Within r2SCAN molecular dynamics, the recoil ejection of SiF from the surface of (111)-oriented Si slab terminated with one Cl per top atom and then given 7.8 F-for-Cl substitutions per nm² (kick along the outward normal to the group SiF as a whole, which has 3 Si-Si bonds to the surface and whose Si lies 1.61 Å below the highest atom, 1.15 nm² cell at 0 K, one trajectory after a recoil of 7.584 eV) is found to have a force pulling the SiF fragment back toward the surface at 118.43 fs of 0.28 eV/Å.